{"compound": "amorphous InGaZnO4 of low density (5.24 g/cm³)", "system": "O atom (of a hydroxyl; neighbours Ga at 1.86 Å (which has 4 O), Zn at 1.92 Å (4 O); H at 0.982 Å; 0.98 Å from the defect) at interstitial H (charge +1; as a hydroxyl; nearest metals Ga at 2.4 Å, Zn at 2.4 Å, In at 3.1 Å, Ga at 3.3 Å and Ga at 3.3 Å)", "method": "r²SCAN", "remark": "not checked against measurements; a learned potential made the glass; without the cell's charged background, about 0.2 eV higher per unit of positive charge; with the core hole its sign may differ", "initial-state ΔBE(O 1s) vs. the O mean in the defect-free film [eV]": 0.83, "initial-state O 1s core-level binding energy shift relative to the same atom in the defect-free structure [eV]": 1.17}